Calculations on an In_Sn center in rutile SnO2 (P42/mnm, no. 136) (charge +1, spin 1, about C2v symmetry, nucleus: Sn with 6 O at 2.04 to 2.07 Å, 4.76 Å from the atom with the most spin, mean of 2 alike) with DD-PBE0 on HSE06 geometries (remark: the isotropic part lacks core polarization) yield a ¹¹⁹Sn isotropic hyperfine parameter of 5.32 MHz and an anisotropic ¹¹⁹Sn hyperfine coupling constant b (A∥ = a + 2b) of 0.13 MHz.